Crystal & Symmetry & Case & Method & Remark & Result \\
\hline
the gas-phase dissociative ionization e⁻ + BEtCl2 → BCl2 + C2H5⁺ + 2 e⁻ & - & - & r2SCAN-D4//ωB97X-D3(BJ) & not checked against measurements & thermochemical threshold at 0 K 12.29 eV \\
5L WSe$_{2}$ (AbA BaB AcA CbC BcB) & - & registry given bottom first, anions in caps & rev-vdW-DF2 with spin-orbit coupling & not checked against measurements & zone-center VBM energy with the top-side vacuum level set to zero -5.072 eV; VBM weight on layer 1 from the bottom 1 %; VBM weight on layer 2 from the bottom 9 %; VBM weight on layer 3 from the bottom 32 %; VBM weight on layer 4 from the bottom 45 %; VBM weight on layer 5 from the bottom 13 % \\
the reaction Al(CH2CHCH2)(N(CH3)2)* → Al(N(CH3)2)* + CH2CHCH2* on Al/Co-terminated CoAl(110) & - & - & optB88-vdW//rev-vdW-DF2 & this method puts whole depositions too far uphill & energy of reaction with all species adsorbed separately -0.24 eV \\
the reaction CH3C(CH3)N* → CH3C(CH2)N* + H* on Mo(111) & - & - & RPBE//rev-vdW-DF2 & - & forward activation barrier from the adsorbed reactant 0.33 eV \\
zinc-blende Si$_{0.5}$Ge$_{0.5}$ & - & silicon interstitial ($\mathrm{Si_{i}}$), an ordered alloy, charge +1, spin 1/2, about C1 symmetry, nucleus: Ge with 5 Si at 2.39 to 2.76 Å and 2 Ge at 2.49 to 2.77 Å, part of the defect, 2.39 Å from the atom with the most spin & r2SCAN on HSE06 geometries & this charge is never the stable one; sensitive to the k-mesh & Voronoi atomic spin population ρ 0.055 electrons \\
substitutional nitrogen impurity (N_O) in amorphous InGaZnO$_{4}$ & - & charge 0, with N bonded to Ga at 1.99 Å, In at 2.12 Å, In at 2.18 Å, In at 2.52 Å & r2SCAN & a learned potential made the glass & Bader partial charge on that nitrogen -1.20 e \\
the aqueous cleavage of the Si-Si bond of SiH(OSiH3)2-SiH3 (a cluster model of silicon's native oxide) by F⁻ & - & 3 further explicit waters, etchant at 1 mol/L, associative path & DLPNO-CCSD(T)/CBS//B3LYP-D4 plus ωB97M-V/SMD solvation & this method missed its lab check; no saddle was found, so a constrained structure stands in for it & Gibbs free energy ΔG at 25 °C of the second transition state, in which the Si–Si bond breaks, referenced to infinitely separated reactants 56.2 kJ mol⁻¹ \\
HfSi$_{2}$ & Cmcm, no. 63 & randomly located silicon vacancy defects (V_Si), 5.9 defects per 100 lattice sites, i.e. 9% of the Si sublattice & PBEsol & - & root-mean-square displacement of atoms from their ideal lattice positions 0.08 Å; largest principal strain against the perfect crystal at equal volume (in any cell, uncertain by up to 2 points) 0.5 % \\
gas-phase reaction In(NMe2)3 + NH3 → In(NH2)(NMe2)2 + HNMe2 & - & - & CCSD(T)//PBE0-D3(BJ) & not checked against measurements & heat of reaction at 298 K (ΔH, negative if exothermic) -3.6 kJ mol⁻¹ \\
reaction ring-C6* → chain-C6* on Ni/Si-terminated NiSi(111) & - & chain-C6: a chain of bare carbon atoms, ring-C6: a ring of bare carbon atoms & harmonic transition-state theory on r2SCAN+rVV10//rev-vdW-DF2 & the same calculation in rev-vdW-DF2 missed its lab check on barriers; the surface itself rearranges & lg(k$_{fwd}$/s⁻¹) at 200 °C -8.1; lg(k$_{fwd}$/s⁻¹) at 300 °C -4.2; lg(k$_{fwd}$/s⁻¹) at 400 °C -1.4; log10 of the reverse rate constant in s⁻¹ at 300 °C 0.9 \\
Rh adatom on freestanding 1H-MoS$_{2}$ (monolayer) with one Mo atom substituted by Nb & - & - & HSE06+rVV10 on r2SCAN+rVV10 geometries & the same calculation in r2SCAN+rVV10 missed its lab check & E$_{sheet}$ + E$_{free}$ atom − E$_{sheet}$+atom at the most stable site 3.77 eV; E$_{TS}$ (through-sheet penetration, free atom = 0) 0.23 eV; lowest-energy-site energy with respect to an adatom on the pristine monolayer -1.13 eV; transition-state energy of through-layer migration, adatom on the pristine layer as reference 2.88 eV \\
sinoite (Si$_{2}$ON$_{2}$) & - & phosphorus on the oxygen site (PO) & DD-RSH-CAM & a charge may not be stable; the carriers may be the host's own; the host's gap may be too wide; this method missed its lab check & (2+/3+) triple donor level above the valence band 1.49 eV; (2+/3+) triple donor level below the conduction band 6.62 eV \\
free-standing (101)-oriented anatase TiO$_{2}$ film (I41/amd, 6 cation layers thick) & - & before adsorption & one-shot HSE06 on r2SCAN+rVV10 orbitals and geometries & not checked against measurements & surface energy σ (mean of both faces) 0.59 J/m2 \\
amorphous In-Ga-Zn oxide (In:Ga:Zn = 1:1:2) & - & In atom (bonded to 5 O at 2.03 to 2.50 Å), defect-free, quenched sample 1 & LAK on r2SCAN geometries & such values missed their lab check, which had only other elements; a learned potential made the glass & ¹¹⁵In quadrupolar coupling constant C_Q -205 MHz \\
gaseous Mo(NMe2) & - & name: (dimethylamido)molybdenum & ωB97M-V//ωB97X-D3(BJ) & - & N 2p character of the orbital vacated on vertical ionization 48 %; Mo 4d character of the orbital vacated on vertical ionization 34 %; H 1s character of the orbital vacated on vertical ionization 10 %; weight of the vertical-ionisation hole orbital outside the span of the occupied free-atom shells 7 %; root-mean-square radius of the orbital emptied on vertical ionisation 1.9 Å \\
hexafluorobutadiene adsorbed on bare AlN(10-10) & - & coverage 1.08 per nm², reacted: split into 3 × F (on Al) and C4F3 (on Al and N), 3 C-F bonds opened & ωB97M-V//r2SCAN+rVV10 & not checked against measurements; other products may be lower & adsorption energy with surface reaction, referenced to the gas-phase molecule (exothermic negative) -9.59 eV \\
surface reaction CH$_{2}$OH_ads → CH$_{2}$_ads + OH_ads over Co(0001) & - & - & optB88-vdW//rev-vdW-DF2 & the same calculation in rev-vdW-DF2 missed its lab check & forward activation barrier from the adsorbed reactant 0.52 eV \\
gas-phase electron-impact dissociative ionization ICl$_{2}$ + e⁻ → Cl⁺ + ICl + 2e⁻ & - & - & ωB97M-V//ωB97X-D3(BJ) & not checked against measurements & thermochemical threshold at 0 K 13.81 eV \\
erbium-doped wurtzite GaN (16.7% of cation sites) & - & single-domain, fully relaxed Ga$_{40}$Er$_{8}$N$_{48}$ supercell, one special quasi-random structure & r2SCAN & the same calculation in r2SCAN+rVV10 missed its lab check & piezoelectric modulus d$_{33}$ 6.6 pm/V; piezoelectric modulus d$_{31}$ -3.0 pm/V; piezoelectric modulus d$_{15}$ -3.8 pm/V; d33,f piezo coefficient of a clamped thin film (c-axis direction) 4.27 pm/V \\
two-atom system of uncharged H and Ag in free space & - & μ < 0 if Ag is δ−, lowest-energy electronic solution found & scalar-relativistic r2SCAN & - & dipole moment at R = 0.6 Å 0.89 D; dipole moment at R = 0.7 Å 1.03 D; dipole moment at R = 0.8 Å 1.22 D; dipole moment at R = 0.9 Å 1.45 D; dipole moment at R = 1 Å 1.70 D; dipole moment at R = 1.1 Å 1.93 D \\
amorphous Si$_{3}$N$_{4}$, surface groups: 4.3 NH$_{2}$/nm² + 4.3 NH/nm² & - & reaction [C2H3O2]* + Mo(MeCp)(CO)2(NO) → [C2H3O2]Mo(MeCp)(CO)(NO)* + CO (Mo(MeCp)(CO)2(NO) = dicarbonyl(methylcyclopentadienyl)(nitrosyl)molybdenum) at a full inhibitor layer of acetic acid (bound by AcOH + NH2* → C2H3O2* + NH3; 4.3 per nm²), surface cell area 1.16 nm² & rev-vdW-DF2//r2SCAN+rVV10 & not checked against measurements; its edge-sharing tetrahedra may be unusually reactive; one patch of a glass that a learned potential made; the slab has a lower form & reaction energy to the adsorbed products, relative to the separated reactants 0.81 eV; ΔE, separated reactants → separated products 0.92 eV \\
clean (0001) facet of Ru & - & Hf(NO3)4 adsorbed on a full inhibitor layer of butanethiol (bound by BuSH → C4H9S* + ½ H2; 5.7 per nm²), less one molecule per cell,, surface cell area 1.57 nm² & transition-state theory on r2SCAN+rVV10 & not checked against measurements; the adsorbed precursor is ionized, so this holds only at about one per cell; with estimated vibrations & Arrhenius desorption activation energy of the intact molecule at 250 °C 0.92 eV; log10(ν$_{des}$ / s⁻¹) for desorption of the intact molecule at 250 °C 17.7; base-10 logarithm of the rate constant for desorption of the intact molecule in s⁻¹ at 150 °C 6.6; base-10 logarithm of the rate constant for desorption of the intact molecule in s⁻¹ at 250 °C 8.8; base-10 logarithm of the rate constant for desorption of the intact molecule in s⁻¹ at 350 °C 10.2 \\
substitutional Mo at a lattice site 0.7 Å below the stepped Rh(211) surface & - & - & RPBE on rescaled rev-vdW-DF2 geometries & the same calculation in rev-vdW-DF2 missed its lab check on pure metals & substitutional energy of Mo at the Rh site (μ_Mo and μ_Rh from the pure solids) -0.66 eV; E$_{segr}$ from a like site at 4.5 Å depth to this site (negative if exothermic) 0.16 eV \\
ZrSi$_{2}$(021) slab with one N atom substituted at the Zr site 4.6 Å below its Si-terminated surface & - & axes c < a < b, N relaxes off the site & RPBE on rescaled rev-vdW-DF2 geometries & the same calculation in rev-vdW-DF2 missed its lab check on pure metals & substitutional incorporation energy (N source: gaseous NH$_{3}$ minus 3/2 H$_{2}$, Zr sink: crystalline Zr) 4.77 eV \\
Al–N(CH$_{3}$)$_{2}$ bond cleavage, Al(N(CH$_{3}$)$_{2}$)* → Al* + N(CH$_{3}$)$_{2}$*, on Al/Rh-terminated RhAl (110) & - & - & RPBE//rev-vdW-DF2 & this method puts whole depositions too far uphill & energy of reaction with all species adsorbed separately 1.44 eV \\
a free-standing (-101) film of 8 cation layers cut from monoclinic (P21/c) ZrO2 & - & with 5 H2O taken up on each face per 35 Å² cell & r2SCAN on r2SCAN+rVV10 geometries & the same calculation in r2SCAN+rVV10 missed its lab check & surface energy σ (mean of both faces, relative to the crystal and free H2O at 0 K) -0.84 J/m2; [E(slab + n H$_{2}$O) − E(bare slab) − n E(H$_{2}$O)]/n -1.017 eV \\
the gas-phase reaction SiMe3(SiMe3) → SiMe3 + SiMe3 & - & - & a collision-limit estimate on PBE0-D3(BJ) & not checked against measurements & log₁₀ of the upper-bound high-pressure-limit rate coefficient in s⁻¹ at 200 °C -15.7; log₁₀ of the upper-bound high-pressure-limit rate coefficient in s⁻¹ at 300 °C -9.6; log₁₀ of the upper-bound high-pressure-limit rate coefficient in s⁻¹ at 400 °C -5.3 \\
Hf2Zn & I4/mmm & r2SCAN structure & LAK + Boltzmann transport with a constant relaxation time & the same calculation in r2SCAN missed its lab check on Hall coefficients for a constant mean free path & normal Hall coefficient at 295 K (low field along a, negative for n-type conduction) -3.11 ×10⁻¹⁰ m³/C; ordinary Hall resistivity per unit field ρ$_{H}$/B at 295 K for weak B along c (negative for electron-like conduction) -1.81 ×10⁻¹⁰ m³/C; direction-averaged ordinary low-field Hall coefficient R$_{H}$ at 295 K (negative for electrons) -2.68 ×10⁻¹⁰ m³/C \\
CCHCHCC on the (211) surface of iridium & - & - & rev-vdW-DF2 & - & net Bader charge of the adsorbate -0.82 e; Δφ on adsorption at 1.09 nm² per adsorbate -0.60 eV; upper end of the adsorbate's harmonic vibrational spectrum 3108 cm⁻¹ \\
(Al + Ta)-doped rutile TiO$_{2}$ (8-f.u. cell, Ti sites substituted with 2 Al and 2 Ta) & - & lowest arrangement found, stress-free, space group Imma, the ideal rutile cell's axes a ≤ b & LDA & the same calculation in PBEsol on the r2SCAN+rVV10 structure missed its lab check & high-frequency dielectric constant along a 5.78; ε$_{∞}$ along b 5.78; ε$_{∞}$ (E ∥ c) 6.79 \\
alpha-Ga2O3 & R-3c & Na on Ga's site & DD-RSH-CAM & - & Na–O nearest-neighbour bond length for charge -2 2.11 Å; Na off-site displacement, q = -2 0.11 Å \\
an O vacancy near the interface of amorphous Al2O3 on bixbyite In2O3(001) & - & 1.9 Å into the amorphous Al2O3 from interface 1, at a site bonded to 3 Al, Fermi level at the VBM of bixbyite In2O3, against O2 molecules & HISS & one site in one model; includes a wider rearrangement of the stack; not converged with the cell's size; a lower structure may be missing; not checked against measurements & ΔE$_{f}$, charge state +2 -3.81 eV \\